Ba6NiCu in P-31c was studied in PBEsol, where its elastic constant C33 equals 27.61 GPa, its elastic constant C44 equals 7.55 GPa, its VRH Poisson's ratio equals 0.241, its polycrystalline longitudinal sound velocity equals 2.356 km s⁻¹, its shear sound speed (polycrystalline) equals 1.375 km s⁻¹ and its θD^el equals 126.8 K.

WCo2Ni in #139 was studied in r2SCAN, where its elastic constant C33 equals 412.5 GPa, its elastic constant C44 equals 176.8 GPa, its VRH Poisson's ratio equals 0.301, its polycrystalline longitudinal sound velocity equals 6.004 km s⁻¹, its shear sound speed (polycrystalline) equals 3.203 km s⁻¹ and its θD^el equals 473.2 K.

Within PBEsol, Zr3CuAl3Si2 in #189 is found to have an elastic constant C33 of 217.2 GPa, an elastic constant C44 of 113.1 GPa, a VRH Poisson's ratio of 0.254, a polycrystalline longitudinal sound velocity of 6.736 km s⁻¹, a shear sound speed (polycrystalline) of 3.870 km s⁻¹ and a θD^el of 504.7 K.

Within rVV10, Co2AsTe2 in #194 is found to have an elastic constant C33 of 60.64 GPa, an elastic constant C44 of 25.70 GPa and a VRH Poisson's ratio of 0.295.

Within PBEsol, LaRuIrB2 in I-4m2 is found to have an elastic constant C33 of 176.2 GPa, an elastic constant C44 of 43.35 GPa, a VRH Poisson's ratio of 0.255, a polycrystalline longitudinal sound velocity of 4.953 km s⁻¹, a shear sound speed (polycrystalline) of 2.841 km s⁻¹ and a θD^el of 378.1 K.

RbCuF3 in I4/mcm was studied in HSE03, where its elastic constant C33 equals 134.5 GPa, its elastic constant C44 equals 24.12 GPa, its VRH Poisson's ratio equals 0.234, its polycrystalline longitudinal sound velocity equals 3.811 km s⁻¹, its shear sound speed (polycrystalline) equals 2.245 km s⁻¹ and its θD^el equals 299.5 K.

Zr4N3 in #139 was studied in PBEsol, where its elastic constant C33 equals 391.0 GPa, its elastic constant C44 equals 120.4 GPa, its VRH Poisson's ratio equals 0.295, its polycrystalline longitudinal sound velocity equals 7.119 km s⁻¹, its shear sound speed (polycrystalline) equals 3.841 km s⁻¹ and its θD^el equals 535.6 K.

Within PBEsol, IrIn2 in #140 is found to have an elastic constant C33 of 191.7 GPa, an elastic constant C44 of 47.55 GPa, a VRH Poisson's ratio of 0.327, a polycrystalline longitudinal sound velocity of 3.834 km s⁻¹, a shear sound speed (polycrystalline) of 1.944 km s⁻¹ and a θD^el of 240.5 K.

Mo3Co3Al2 in #155 was studied in PBEsol, where its elastic constant C33 equals 337.0 GPa, its elastic constant C44 equals 68.70 GPa, its VRH Poisson's ratio equals 0.373, its polycrystalline longitudinal sound velocity equals 6.015 km s⁻¹, its shear sound speed (polycrystalline) equals 2.703 km s⁻¹ and its θD^el equals 385.2 K.

RhCu5 in #155 was studied in PBEsol, where its elastic constant C33 equals 309.8 GPa, its elastic constant C44 equals 46.03 GPa, its VRH Poisson's ratio equals 0.356, its polycrystalline longitudinal sound velocity equals 5.169 km s⁻¹, its shear sound speed (polycrystalline) equals 2.446 km s⁻¹ and its θD^el equals 359.8 K.

W5Ge4Si6 in I4mm was studied in PBEsol, where its elastic constant C33 equals 476.8 GPa, its elastic constant C44 equals 189.3 GPa and its VRH Poisson's ratio equals 0.175.

Within rVV10, Zr3TaTe8 in #166 is found to have an elastic constant C33 of 42.64 GPa, an elastic constant C44 of 5.13 GPa and a VRH Poisson's ratio of 0.305.

Z-phase TaCrN in #129 was studied in r2SCAN, where its elastic constant C33 equals 524.9 GPa, its elastic constant C44 equals 144.1 GPa, its VRH Poisson's ratio equals 0.249, its polycrystalline longitudinal sound velocity equals 6.818 km s⁻¹, its shear sound speed (polycrystalline) equals 3.942 km s⁻¹ and its θD^el equals 585.4 K.

Within PBEsol, HfNbPd in P4/nmm is found to have an elastic constant C33 of 261.1 GPa, an elastic constant C44 of 44.43 GPa, a VRH Poisson's ratio of 0.343, a polycrystalline longitudinal sound velocity of 4.463 km s⁻¹, a shear sound speed (polycrystalline) of 2.180 km s⁻¹ and a θD^el of 280.2 K.

Within PBEsol, VPt3Zn2 in #123 is found to have an elastic constant C33 of 286.0 GPa, an elastic constant C44 of 98.43 GPa, a VRH Poisson's ratio of 0.316, a polycrystalline longitudinal sound velocity of 4.726 km s⁻¹, a shear sound speed (polycrystalline) of 2.452 km s⁻¹ and a θD^el of 339.6 K.

ScRu2Ge2 in #139 was studied in vdW-DF-cx, where its elastic constant C33 equals 221.9 GPa, its elastic constant C44 equals 29.93 GPa and its VRH Poisson's ratio equals 0.380.

Within PBEsol, RuGeSi in #129 is found to have an elastic constant C33 of 362.8 GPa, an elastic constant C44 of 60.97 GPa, a VRH Poisson's ratio of 0.283, a polycrystalline longitudinal sound velocity of 6.106 km s⁻¹, a shear sound speed (polycrystalline) of 3.360 km s⁻¹ and a θD^el of 452.0 K.

Within PBEsol, SrAgAl6 in #123 is found to have an elastic constant C33 of 106.5 GPa, an elastic constant C44 of 38.54 GPa, a VRH Poisson's ratio of 0.310, a polycrystalline longitudinal sound velocity of 5.361 km s⁻¹, a shear sound speed (polycrystalline) of 2.812 km s⁻¹ and a θD^el of 342.7 K.

MgIrSn in #129 was studied in HSE06, where its elastic constant C33 equals 170.7 GPa, its elastic constant C44 equals 14.84 GPa and its VRH Poisson's ratio equals 0.325.

Within PBEsol, Co3ZnGa2 in #123 is found to have an elastic constant C33 of 276.6 GPa, an elastic constant C44 of 132.1 GPa, a VRH Poisson's ratio of 0.288, a polycrystalline longitudinal sound velocity of 5.923 km s⁻¹, a shear sound speed (polycrystalline) of 3.232 km s⁻¹ and a θD^el of 477.2 K.

Within r2SCAN, Sc3Ru2Ni in #123 is found to have an elastic constant C33 of 245.9 GPa, an elastic constant C44 of 49.47 GPa, a VRH Poisson's ratio of 0.300, a polycrystalline longitudinal sound velocity of 5.708 km s⁻¹, a shear sound speed (polycrystalline) of 3.051 km s⁻¹ and a θD^el of 402.2 K.

Hf4FeSi in P4/mcc was studied in PBEsol, where its elastic constant C33 equals 160.2 GPa, its elastic constant C44 equals 38.69 GPa, its VRH Poisson's ratio equals 0.360, its polycrystalline longitudinal sound velocity equals 3.904 km s⁻¹, its shear sound speed (polycrystalline) equals 1.824 km s⁻¹ and its θD^el equals 233.4 K.

TaCrGe in #189 was studied in r2SCAN, where its elastic constant C33 equals 312.5 GPa, its elastic constant C44 equals 151.8 GPa, its VRH Poisson's ratio equals 0.289, its polycrystalline longitudinal sound velocity equals 5.626 km s⁻¹, its shear sound speed (polycrystalline) equals 3.064 km s⁻¹ and its θD^el equals 418.0 K.

Within r2SCAN, zircon-type ScVO4 is found to have an elastic constant C33 of 316.5 GPa, an elastic constant C44 of 32.91 GPa, a VRH Poisson's ratio of 0.356, a polycrystalline longitudinal sound velocity of 7.885 km s⁻¹, a shear sound speed (polycrystalline) of 3.724 km s⁻¹ and a θD^el of 547.9 K.